Calculated properties

Q: What does GGA-PBEsol give for a neutral Te vacancy (site 2 of 3) in a sheet of GeSc<sub>2</sub>SeTe<sub>3</sub> (28-atom cell) (remark: doubtful)?
A: The total magnetization of the cell is 0.414 μB and the maximum atom-resolved spin moment is 0.039 μB.

Q: What does HSE06@PBE give for the (100) surface of Ga2AlAs2Sb in I-4m2 (4.2 Å film)?
A: The electron affinity (EA) is 3.69 eV.

Task: estimate the GGA-PBE result for a neutral Sn-on-Ge antisite defect (site 5 of 5) in ordered Sn<sub>0.125</sub>Ge<sub>0.875</sub> in Amm2 (32-atom cell).
Answer: electronic DOS in a window of about ±0.4 eV centered on the Fermi energy 0.074 states/eV per atom

Task: estimate the DFT-LDA result for the TiTaCN(11-20) surface in R3m (9.2 Å film).
Answer: E<sub>vac</sub> − E<sub>F</sub> 3.95 eV

Task: estimate the PET-MAD-S 1.6 (machine-learned potential) result for MgAl<sub>7</sub> in R-3m.
Answer: min. optical phonon freq. at Γ (imag. as negative) 63.42 cm^-1

Task: estimate the GGA-PBE result for PdTeSe in C2/m.
Answer: electronic DOS in a window of about ±0.2 eV centered on the Fermi energy 0.460 states/eV per atom

Q: What does BLYP+D3 give for Cs3Sn2PbI9 in P-3m1?
A: The formation enthalpy is -1.67 eV per atom.

Task: estimate the GGA-PBE result for Pt3PdSi2 in C222.
Answer: cell length a 5.619 angstrom, b-axis lattice constant 6.002 angstrom and unit-cell parameter c 5.609 angstrom

Q: What does rev-vdW-DF2 give for an ultrathin sheet of PbSnNF in Pmm2 (2 layers)?
A: The electronic DOS in a window of about ±0.2 eV centered on the Fermi energy is 0.310 states/eV per atom.

Task: estimate the PET-OMat-S+D3(BJ) (machine-learned potential) result for Bi<sub>2</sub>Sb<sub>4</sub>Se<sub>6</sub>Te<sub>3</sub> in C2/m.
Answer: volume 28.8 Å3/atom

Task: estimate the HSE result for the (100) surface of rutile TiO2 in P42/mnm (4.6 Å film).
Answer: electron affinity (EA) 4.24 eV
In experiments on TiO2 (rutile, P42/mnm), the electron affinity is 3.9 eV (approximate).

Task: estimate the rVV10 result for InGaS2 in P63mc.
Answer: conduction-band effective mass 0.12 m_e